Computed values

1. CsCdZn3As3 (Pmm2), neutral vacancy on the arsenic sublattice (next to 2 Cd and 2 Zn), 32-site supercell: r2SCAN+rVV10 (remark: doubtful: the moment doesn't fit the electron count, so bands are partly filled on this k-mesh) cell spin magnetic moment 0.584 μB, largest local spin magnetic moment μ_spin 0.089 μB
2. SiBiTe3, neutral silicon-on-bismuth antisite defect in a sheet, 30-site supercell: LDA (remark: doubtful) cell spin magnetic moment 0.498 μB, largest local spin magnetic moment μ_spin 0.112 μB
3. BaFeS2O8 (P-3), neutral vacancy on the oxygen sublattice (3-fold site), 36-site supercell: r2SCAN+rVV10 cell spin magnetic moment 12 μB, largest local spin magnetic moment μ_spin 3.530 μB
4. Rb2InBiBr6 (R3), barium substitutional on rubidium (site 1 of 2), on 1 of 6 sublattice sites: MVS (remark: doubtful: the run may have ended in a false, metastable or unconverged electronic or spin state) cell spin magnetic moment 1.075 μB